crystal	case	functional	remark	result
amorphous form of InGaZnO4	O atom (of a hydroxyl; neighbours Ga at 2.02 Å (which has 6 O), In at 2.23 Å (5 O), In at 2.48 Å (5 O); H at 0.981 Å; 0.98 Å from the defect) at interstitial H (charge +1; as a hydroxyl; nearest metals In at 2.3 Å, Ga at 2.4 Å, In at 2.5 Å, Ga at 2.6 Å and Ga at 2.9 Å)	r2SCAN with a full core hole	such values missed their lab check; a learned potential made the glass	O K-edge XANES onset shift (same atom, with defect minus without) 1.96 eV; defect-induced shift of the same atom's O K-edge absorption centroid 1.07 eV
α-quartz SiO2	oxygen self-interstitial (O_i), charge 0, atom: O with 1 O at 1.48 Å and 1 Si at 1.66 Å, part of the defect	r2SCAN ΔSCF	such values missed their lab check	O 1s core-level shift relative to the perfect crystal 0.85 eV; initial-state contribution to the O 1s core-level shift relative to the perfect crystal 1.37 eV; final-state relaxation contribution to the O 1s BE shift from the perfect-lattice value -0.52 eV